Computed values

When Ni₂RhPt (space group P4/mmm) is calculated with DFT-r2SCAN, the net magnetization is 0.8 μ_B/atom.

We ran DFT-r2SCAN on Ni28Pt4Ge30BAs (space group P1) and found that its net magnetization is 0.0 μ_B/atom.

We ran r²SCAN+rVV10 on GaAsO4 (space group P21/c) and found that its net magnetization is 0.0 μ_B/atom.

When RbSn2As2 (space group C2/m) is calculated with r²SCAN+rVV10, the net magnetization is 0.0 μ_B/atom.

We ran DFT-HSE06 on Sr₂LaAlO₅ (space group Pbcm) and found that its net magnetization is 0.0 μ_B/atom.

When Sb2O5 (space group Pccn) is calculated with DFT-HSE06, the net magnetization is 0.0 μ_B/atom.

When La₇NdBi₇IO₃₂ (space group P1) is calculated with DFT-r2SCAN (remark: 4f moments left out), the net magnetization is 0.0 μ_B/atom.

When AcWN3 (space group P41) is calculated with DFT-HSE06, the net magnetization is 0.0 μ_B/atom.